Simulation summary

| compound | space group | system | functional | remark | hole conductivity effective mass (directional harmonic mean) [m_0] | ΔE vs. the undeformed cell [meV/atom] | average in-plane stress (tensile positive) [GPa] |
|---|---|---|---|---|---|---|---|
| molybdenum tungsten sulfide Mo$_{3}$WS$_{8}$ | Pmm2, no. 25 | -0.8% biaxial strain parallel to (010) | GFN1-xTB (tight binding) | doubtful: it relaxed to a cell whose proportions differ from the given one's by over 8% | 0.998 | 1.413 | -1.636 |